Calculated properties

We ran LAK on r²SCAN geometries on a Zn atom (bonded to 4 O; 3.75 Å from the defect) at interstitial H (charge -1; as H on metal; nearest metals Zn at 1.8 Å, Zn at 1.8 Å, Zn at 2.6 Å, Zn at 2.8 Å and Zn at 2.8 Å) in amorphous Ga-Zn mixed oxide with a molar Ga-to-Zn ratio of 1:5 (remark: such values missed their lab check; a learned potential made the glass; usually not the lowest form at this charge) and found that its quadrupole coupling C_Q of ⁶⁷Zn is -19.4 MHz.